Computed values

With DFT (LDA), we obtain for a sheet of CuBr an electron affinity χ of 3.48 eV.
With PBE+D3(BJ), we obtain for a two-dimensional (2D) nanosheet of BiInSe$_3$ (remark: doubtful) an electron affinity χ of 4.58 eV.
Calculations on a two-dimensional (2D) nanosheet of platinum diselenide (PtSe$_2$) (+1.2% biaxial strain in its plane) with DFT-r2SCAN yield an electron affinity χ of 4.45 eV.
Calculations on a two-dimensional (2D) nanosheet of Cd$_2$ZnCl$_6$ (+1.2% biaxial strain in its plane) with DFT-HSE06 yield an electron affinity χ of 3.00 eV.
With DFT-PBE, we obtain for a two-dimensional (2D) nanosheet of Sb$_2$Se$_2$Te (remark: doubtful) an electron affinity χ of 4.84 eV.
With rev-vdW-DF2, we obtain for a sheet of GeSSe (on the lattice of SnSSe) (remark: doubtful) an electron affinity χ of 6.62 eV.
Calculations on a two-dimensional (2D) nanosheet of Ti$_2$S$_3$Se (+1% uniaxial strain along a shortest lattice vector) with DFT-r2SCAN yield an electron affinity χ of 5.84 eV.
With WC, we obtain for a two-dimensional (2D) nanosheet of gallium telluride (GaTe) an electron affinity χ of 3.82 eV.
Calculations on a two-dimensional (2D) nanosheet of Sn$_2$SSe (+1.6% uniaxial strain in its plane, at right angles to a shortest lattice vector) with DFT-PBE yield an electron affinity χ of 3.43 eV.
With r²SCAN+rVV10, we obtain for a two-dimensional (2D) nanosheet of titanium dibromide (TiBr$_2$) (+2.4% uniaxial strain along a shortest lattice vector) an electron affinity χ of 4.33 eV.
Calculations on a sheet of Hf2ZrSe6 with DFT-PBE yield an electron affinity χ of 5.02 eV.
With revPBE, we obtain for a sheet of BiSb3Se6 an electron affinity χ of 4.74 eV.
Calculations on a two-dimensional (2D) nanosheet of InGaTe$_2$ with HSE06@PBE (remark: doubtful) yield an electron affinity χ of 3.81 eV.
Calculations on a two-dimensional (2D) nanosheet of SnBiSbSe$_4$ with PBE+D3(BJ) (remark: doubtful) yield an electron affinity χ of 4.93 eV.
Calculations on a sheet of InS (+1.5% uniaxial strain in its plane, at right angles to a shortest lattice vector) with HSE06@PBE yield an electron affinity χ of 4.52 eV.
With DFT-PBEsol, we obtain for a two-dimensional (2D) nanosheet of InScS$_3$ (remark: doubtful) an electron affinity χ of 4.69 eV.